At the DFT (r2SCAN) level, SrNiRhAl5 [Imm2, #44] shows an electrons per atom (filled shells, Ni 3d) of 8.9, a band centre from the Fermi level (filled shells, Ni 3d) of -2.21 eV, an electrons per atom (filled shells, Rh 4d) of 8.6, a band centre from the Fermi level (filled shells, Rh 4d) of -3.06 eV, an electrons per atom (filled shells, Al 3p) of 2.2 and a band centre from the Fermi level (filled shells, Al 3p) of -3.17 eV.
According to DFT (r2SCAN), Nb2Ni3Ga [P63/mmc, #194] has an electrons per atom (filled shells, Nb 4d) of 4.3, a band centre from the Fermi level (filled shells, Nb 4d) of -2.29 eV, an electrons per atom (filled shells, Ni 3d) of 8.8, a band centre from the Fermi level (filled shells, Ni 3d) of -2.31 eV, an electrons per atom (filled shells, Ga 4s) of 1.2 and a band centre from the Fermi level (filled shells, Ga 4s) of -7.63 eV.
At the DFT (r2SCAN) level, BaPdPtGa3 [Cmcm] shows an electrons per atom (filled shells, Ba 5p) of 5.9, a band centre from the Fermi level (filled shells, Ba 5p) of -13.96 eV, an electrons per atom (filled shells, Pd 4d) of 9.3, a band centre from the Fermi level (filled shells, Pd 4d) of -3.67 eV, an electrons per atom (filled shells, Pt 5d) of 9.0 and a band centre from the Fermi level (filled shells, Pt 5d) of -3.78 eV.
At the DFT (r2SCAN) level, ZrFeIn5 [P4/mmm] shows an electrons per atom (filled shells, In 5p) of 2.1 and a band centre from the Fermi level (filled shells, In 5p) of -3.80 eV.
At the DFT (r2SCAN) level, Ba6CuIn2N [C2/m] shows an electrons per atom (filled shells, In 5p) of 3.1, a band centre from the Fermi level (filled shells, In 5p) of -0.57 eV, an electrons per atom (filled shells, N 2p) of 4.7 and a band centre from the Fermi level (filled shells, N 2p) of -1.96 eV.
At the DFT (r2SCAN) level, Sc2Ir4GaAl [P4/mmm] shows an electrons per atom (filled shells, Sc 3d) of 1.9, a band centre from the Fermi level (filled shells, Sc 3d) of -3.49 eV, an electrons per atom (filled shells, Ir 5d) of 8.1, a band centre from the Fermi level (filled shells, Ir 5d) of -3.46 eV, an electrons per atom (filled shells, Ga 4s) of 1.2 and a band centre from the Fermi level (filled shells, Ga 4s) of -8.07 eV.
At the DFT (r2SCAN) level, ordered AgTe0.5S1.5 [Cc, #9] shows an electrons per atom (filled shells, Ag 4d) of 9.8, a band centre from the valence band top (filled shells, Ag 4d) of -3.00 eV, an electrons per atom (filled shells, Te 5s) of 1.8, a band centre from the valence band top (filled shells, Te 5s) of -12.05 eV, an electrons per atom (filled shells, Te 5p) of 3.2 and an electrons per atom (filled shells, S 3p) of 4.7.
At the DFT (r2SCAN) level, K2TiTeO6 [R3] shows an electrons per atom (filled shells, Te 5p) of 1.2, a band centre from the valence band top (filled shells, Te 5p) of -4.59 eV, an electrons per atom (filled shells, O 2p) of 5.0 and a band centre from the valence band top (filled shells, O 2p) of -1.67 eV.
At the DFT (r2SCAN) level, RbTl2F8 [C2/m, #12] shows an electrons per atom (filled shells, F 2p) of 5.5 and a band centre from the valence band top (filled shells, F 2p) of -1.32 eV.
According to DFT (r2SCAN), Sr4Cu2Fe3O8Se2 [I4/mmm, #139] has an electrons per atom (filled shells, Cu 3d) of 9.7, a band centre from the Fermi level (filled shells, Cu 3d) of -2.21 eV, an electrons per atom (filled shells, Fe 3d) of 5.8, a band centre from the Fermi level (filled shells, Fe 3d) of -4.11 eV, an electrons per atom (filled shells, O 2p) of 5.2 and a band centre from the Fermi level (filled shells, O 2p) of -3.04 eV.
According to r2SCAN+rVV10, C16H19OP [Pc, #7] has an electrons per atom (filled shells, O 2p) of 5.0 and a band centre from the valence band top (filled shells, O 2p) of -1.46 eV.
According to DFT (r2SCAN), Ba4Ir3NbO12 [R-3m, #166] has an electrons per atom (filled shells, Ba 5p) of 5.9, a band centre from the valence band top (filled shells, Ba 5p) of -12.30 eV, an electrons per atom (filled shells, Ir 5d) of 6.8, a band centre from the valence band top (filled shells, Ir 5d) of -3.79 eV, an electrons per atom (filled shells, Nb 4d) of 2.6 and a band centre from the valence band top (filled shells, Nb 4d) of -5.26 eV.